Computed values

Within r²SCAN, a N dopant on an O site in ferroelectric orthorhombic hafnia (on the O site with 3 Hf neighbours at a mean 2.10 Å, net spin 1 μB at charge +2 and 0 μB at charge +1, in a metastable form at charge +2) (remark: such energies were too low in their lab check) is found to have a vertical emission energy if radiative (electron capture at charge +2) of 2.83 eV and a vertical photoionization energy (hole release from charge +2) of 2.11 eV.
Within HSE06-D3(BJ)//r²SCAN+rVV10, the etch step (*O)3Si(NH2) + HF(g) + HF(g) → (*O)3SiF + HF(g) + NH3(g) (HF replacing NH2, with a second HF as the proton's relay) on α-cristobalite SiO2 (101) slab, NH2 coverage 4.9 nm⁻² (1.63 nm² cell) (remark: r2SCAN+rVV10 missed its lab check on barriers; the surface is metastable, as it has a lower form) is found to have an activation barrier (from the adsorbed state) of 0.69 eV, a transition-state energy (relative to the separated reactants) of -0.71 eV, a reverse barrier (from the adsorbed products) of 0.71 eV and an overall barrier (largest rise from any state to a later one, desorption included) of 0.80 eV.
Substitutional P next to substitutional Bi in diamond-cubic germanium (at the measured lattice, charge +1, spin 1/2, about Cs symmetry, nucleus: Ge with 4 Ge at 2.44 to 2.45 Å, 5.95 Å from the atom with the most spin, mean of 2 alike) was studied in HSE (remark: this charge is never the stable one; the isotropic part lacks core polarization), where its isotropic ⁷³Ge hyperfine coupling a equals -12.3 MHz and its axial ⁷³Ge hyperfine coupling b (A∥ = a + 2b) equals -0.38 MHz.
Within r²SCAN+rVV10, a C atom (in a molecule with no bond to the surface; bonded to 3 H and N; one of 10 alike) of intact adsorbed Ta(NMe2)5 on hydroxylated α-Al2O3(0001) surface with 15.3 bridging OH groups per nm² (coverage 0.73 per nm²) is found to have a shortest bond length C-H of 1.09 Å, a longest bond length C-H of 1.10 Å, a bond length C-N of 1.45 Å and a height above the adsorbate-free surface's top heavy atom of 4.4 Å.